With PBE, we obtain for rock-salt magnesium selenide a volume of 21.4 Å³/atom.
Calculations on ScVSiGe [P21] (2:2 superlattice) with PET-OMAD-S (machine-learned potential) yield a volume of 15.5 Å³/atom.